Computed values

Si (P63/mmc) (hexagonal-diamond structure, in shear on (0001) along [2-1-10], other stresses relaxed) was studied in RPBE, where its Cauchy shear stress at 21% shear strain equals 8.39 GPa, its Cauchy shear stress at 24.5% shear strain equals 8.63 GPa and its Cauchy shear stress at 28% shear strain equals 8.30 GPa. Within PBEsol + Kubo-Greenwood, randomly placed Ag atoms on Rh sites in Rh (Fm-3m) (5.8 per 100 lattice sites, atoms at rest, averaged over directions) is found to have an electrical resistivity in the T → 0 limit of 12.9 uOhm cm and a residual electrical resistivity normalized by defect concentration of 2.2 μΩ cm per % of sites. An O atom (bonded to 3 In and 1 Ga; 3.44 Å from the defect) at interstitial H (charge -1; as a hydroxyl; nearest metals In at 2.4 Å, In at 2.6 Å, In at 2.8 Å, In at 2.8 Å and In at 3.5 Å) in amorphous indium gallium oxide with an atomic In:Ga ratio of 3:1 was studied in LAK on r2SCAN geometries (remark: such values missed their lab check; a learned potential made the glass; it may ionize in a larger cell; metals trap two of the electrons, and in HSE06 such forms are almost never as stable as charge +1; includes a lasting rearrangement of the glass), where its ¹⁷O NMR quadrupolar coupling parameter C_Q equals 2.93 MHz. Within DD-PBE0 on HSE06 geometries, Tc on Al's site in alpha-Al2O3 (R-3c) (charge +1, spin 3/2, about C3 symmetry, nucleus: Al with 6 O at 1.82 to 2.01 Å, 2.86 Å from the atom with the most spin, mean of 3 alike) (remark: the isotropic part lacks core polarization) is found to have a ²⁷Al isotropic hyperfine coupling constant of 4.89 MHz and a ²⁷Al anisotropic hyperfine constant b (A∥ = a + 2b) of 0.85 MHz. Within CCSD(T)//ωB97X-D3(BJ), the vapor-phase conversion of AlF₃ to Al(CH₃C(O)O)F₂ by protonolysis with CH₃C(O)OH (byproduct HF) is found to have a ΔH_rxn at 298 K of -49.4 kJ mol⁻¹. Within ωB97X-D3(BJ), the gas-phase silylation Mo(CH2CHCH2)Cp(CO)2 + Si2Cl6 → Mo(SiCl3)Cp(CO)2 + SiCl3CH2CHCH2 is found to have a molar activation entropy from infinitely separated reactants along the singlet reaction path at 1 bar and 298 K of -198.1 J/(mol K) and a vibrational zero-point component of Δ‡H on the singlet PES referenced to the separated reactants of -0.5 kJ mol⁻¹. A Zn atom (bonded to 4 O; 3.96 Å from the defect) at an O vacancy (charge 0; the missing O was bonded to 2 In and 1 Zn; nearest metals Zn at 1.6 Å, In at 1.7 Å, In at 1.8 Å, In at 3.3 Å and Zn at 3.6 Å) in amorphous indium zinc oxide with an atomic In:Zn ratio of 1:2 was studied in r2SCAN meta-GGA (remark: such values missed their lab check; a learned potential made the glass), where its C_Q (e²qQ/h) of ⁶⁷Zn equals 33.3 MHz and its η (EFG) equals 0.30. Within RPBE//r2SCAN+rVV10, the reaction Ni* + 2 HCl(g) + 2 PMe3(g) → NiCl2(PMe3)2(g) + H2(g) at the added Ni atom (originally bonded to 3 Ni) on Ni(111) + adatom (cell area 1.30 nm²) (remark: not checked against measurements; another spin state is close in energy) is found to have an overall reaction energy per atom removed of -2.49 eV. Interstitial H next to interstitial N in wurtzite GaN (P63mc) (net spin 1 μB at charge +1 and 0 μB at charge 0) was studied in DD-r2SCAN (remark: such values missed their lab check), where its vertical photoluminescence energy for electron capture at charge +1 equals 0.86 eV, its vertical photoionisation energy for electron release from charge state 0 equals 2.68 eV, its vertical emission energy for radiative hole capture at charge state 0 equals 1.01 eV and its vertical hole photoionization energy of the defect in charge state +1 equals 2.83 eV. Within DFT-LDA, zinc blende AlN co-doped with 16.7% In and 16.7% Gd on the cation sites (zero stress, one Al₃₂In₈Gd₈N₄₈ special quasirandom structure (SQS)) (remark: not checked against measurements) is found to have a cell parameter a of 4.583 Å. Within rev-vdW-DF2, the reaction Mo(C6H6)2* → Mo(cyclo[CCHCHCHCHCH])(C6H6)* + H* on Si-terminated Mo5Si3(110) (remark: this method missed its lab check) is found to have a barrier height from the adsorbed reactant to the transition state of 0.72 eV and a saddle-point energy with respect to the gaseous reactant of -0.35 eV. Ce on Ga's site in beta-Ga2O3 (C2/m) (octahedral Ga site, charge +1, no free-carrier scattering, 1e20 defects/cm³) was studied in HSE06 (partly with r2SCAN force constants) + T-matrix and Boltzmann transport (remark: the same calculation in r2SCAN missed its lab check on dopants that give free carriers), where its ⟨τ_ph-def⁻¹⟩ at 1.5 THz (mass difference only) equals 0.56 ns⁻¹, its ⟨τ_ph-def⁻¹⟩ at 2 THz (mass difference only) equals 2.7 ns⁻¹, its ⟨τ_ph-def⁻¹⟩ at 3 THz (mass difference only) equals 34 ns⁻¹, its ⟨τ_ph-def⁻¹⟩ at 4 THz (mass difference only) equals 43 ns⁻¹ and its ⟨τ_ph-def⁻¹⟩ at 6 THz (mass difference only) equals 20 ns⁻¹. Within r2SCAN meta-GGA, a complex of a missing Zn atom and an Al dopant on a Ga site in IGZO (InGaZnO₄) (P2/m, monoclinic) (ordered-cation model, N↑ − N↓ equivalent to 0 μB at q = 0 and 1 μB at q = -1, q = 0 not in its lowest-energy configuration but a metastable one) (remark: one charge is never the lowest (negative U); may be a broken-symmetry spin state) is found to have a mass-weighted structural difference ΔQ = (Σ m_i ΔR_i²)^½ between charge states 0 and -1 of 0.86 amu^½ Å and a ΔR_max between charge states 0 and -1 of 0.05 Å. Within ωB97M(2) with measured sublimation enthalpies, the reaction Co(tmeda)Cl2(g) + CH3CH2OH(g) → Co(s) + tmeda(g) + CH3CHO(g) + 2 HCl(g) (tmeda: tetramethylethylenediamine) (remark: the same calculation in ωB97M-V missed its lab check) is found to have a 298 K reaction enthalpy of 2.29 eV. An O atom (bonded to 2 Ga and 1 Zn; 2.42 Å from the defect) at interstitial H (charge -1; as a hydroxyl; nearest metals Zn at 2.5 Å, Zn at 2.6 Å, Zn at 3.0 Å, Ga at 3.0 Å and Zn at 3.2 Å) in amorphous gallium zinc oxide with an atomic Ga:Zn ratio of 1:1 was studied in HSE06 on r2SCAN geometries (remark: such values missed their lab check; a learned potential made the glass; metals trap two of the electrons), where its ¹⁷O NMR quadrupolar coupling parameter C_Q equals 4.83 MHz. SiH₄(a) → SiH₃(a) + H(a) on Si-terminated t-MoSi₂(112) predosed to a coverage of 8.1 Cl atoms/nm² (A = 1.24 nm²) was studied in harmonic transition-state theory on rev-vdW-DF2 (remark: this method missed its lab check on clean surfaces' barriers; the surface itself rearranges; the layer has a lower arrangement that the search missed; the layer rearranges into a higher form than its reference, and a lower one may exist; may include a further rebuilding of the surface; a lower path, on which other bonds change too, may exist), where its log10 of the forward rate coefficient in s⁻¹ at 200 °C equals -1.8, its log10 of the forward rate coefficient in s⁻¹ at 300 °C equals 0.4 and its log10 of the forward rate coefficient in s⁻¹ at 400 °C equals 2.0. A complex of a missing Hf atom and a Si antisite on the Hf site in hafnium silicate (HfSiO₄) (I4₁/amd, tetragonal) (charge 0, spin 1, about C1 symmetry, nucleus: Si with 4 O at 1.59 to 1.67 Å, part of the defect, 3.97 Å from the atom with the most spin) was studied in PBEsol on HSE06 geometries, where its integrated spin magnetization in the atom's Voronoi volume equals 0.000 electrons. the reaction Ru(Me-amd)2(CO)2* → Ru(CH3NC(CH3)NCH2)(Me-amd)(CO)2* + H* on Ru(0001) precovered with 5.0 H per nm² (1.59 nm² cell, Me-amd: N,N'-dimethylacetamidinate) was studied in r2SCAN+rVV10//rev-vdW-DF2 (remark: the same calculation in rev-vdW-DF2 missed its lab check on clean surfaces' barriers; the search may have missed a lower arrangement of the layer; the clean surface was searched harder than the layer), where its coverage-induced shift of the transition-state energy from its clean-surface value, both relative to the gas phase equals 0.23 eV. A complex of a H interstitial defect and a P dopant on a Si site in zircon-type ZrSiO₄ (charge -2, C1 symmetry, local vibrational mode: the highest of 2, mainly a stretch of P-H) was studied in r2SCAN meta-GGA (remark: the structure may be metastable in r2SCAN), where its mode kinetic energy fraction on the defect H equals 0.97, its fractional contribution to the mode kinetic energy from a P neighbour 1.39 Å away from the H of the defect equals 0.03 and its polar angle θ of the displacement relative to c (defect H) equals 54 °. A complex of a Sn dopant on a Si site and a P dopant on a Si site in quartz (silica) (P3₂21, trigonal) (net spin moment: 0 μB for charge +1, 1 μB for charge 0) was studied in HSE06 hybrid DFT (remark: one vibration describes it poorly; such values missed their lab check), where its Huang–Rhys factor in charge state +1, starting from the geometry of charge state 0 equals 93, its effective phonon energy at charge +1, +1/0 configuration coordinate equals 20 meV, its Huang–Rhys factor in charge state 0, starting from the geometry of charge state +1 equals 58, its effective phonon energy at charge 0, +1/0 configuration coordinate equals 25 meV, its luminescence band width at 0 K for capture of an electron by the defect with charge +1 equals 0.49 eV and its photoluminescence linewidth at 0 K for recombination of a valence-band hole with the defect in charge state 0 equals 0.62 eV. Within HSE06 + transition-state theory with a kT/h prefactor, a threefold-coordinated Ge with two Si and one Ge neighbours and an unpaired dangling bond, near SiO₂ on relaxed Si₀.₇₅Ge₀.₂₅(001) (1.4 Å into the Si0.75Ge0.25 from interface 1, total charge 0, reaction: Ge• + H2O → Ge-OH + H) (remark: one path at one site in one model; the bonds that change differ from those named; the released atom ends up bonded, not free; more than one step, with one saddle converged; the products have a lower arrangement; not checked against measurements) is found to have a log10 of the backward rate constant in s⁻¹, including ZPE correction, at 125 °C of 2.3 and a log10 of the backward rate constant in s⁻¹, including ZPE correction, at 400 °C of 6.9. A complex of S on a lattice site and C on a lattice site in diamond-cubic germanium (Fd3̄m, cubic) (net spin moment: 1 μB for charge +1, 0 μB for charge 0) was studied in HISS + one-dimensional multiphonon theory with HSE06 coupling (remark: from an extrapolated curve; such values missed their lab check badly, and real capture can be far faster), where its σ_p(T = 300 K) for direct multiphonon capture of a hole at a defect of charge 0 equals 4e-17 cm². the sublimation 1/2 In2(NHtBu)2(NMe2)4(s) → InC8H22N3(g) (molecular crystal, space group P21/c, 2 formula units per primitive cell, hypothetical packing copied from the Al analogue) was studied in PBE0-D4//rev-vdW-DF2 (remark: the same calculation in rev-vdW-DF2 missed its lab check on differences between like compounds; the real compound may be bridged, and far less volatile), where its sublimation energy excluding zero-point and thermal contributions equals 173.1 kJ mol⁻¹ and its heat of sublimation at 298 K (approximated as static energy − 2RT) equals 168.2 kJ mol⁻¹. An O atom (neighbours In at 2.00 Å (which has 4 O), In at 2.03 Å (5 O), In at 2.19 Å (5 O); 3.04 Å from the defect) at an O vacancy (charge +2; the missing O was bonded to 1 In and 2 Zn; nearest metals In at 2.4 Å, Zn at 2.4 Å, Zn at 2.7 Å, In at 3.6 Å and In at 3.7 Å) in amorphous indium zinc oxide with an atomic In:Zn ratio of 5:1 (1 eV broadening applied, energy calibrant: measured ZnO peak) was studied in r2SCAN with a full core hole (remark: such values missed their lab check; a learned potential made the glass), where its oxygen K-edge XAS onset (0.25 Mb cross-section threshold) equals 530.63 eV, its absorption-weighted mean photon energy ⟨E⟩ at the O K edge from 528 to 548 eV equals 538.33 eV, its position of the 1st of 4 absorption peaks at the O K edge equals 533.7 eV, its O K-edge XAS peak position (peak 2 of 4) equals 535.0 eV, its energy of the 3rd of 4 absorption maxima at the oxygen K edge equals 538.3 eV and its photon energy of the 4th of 4 absorption maxima at the oxygen K edge equals 545.7 eV.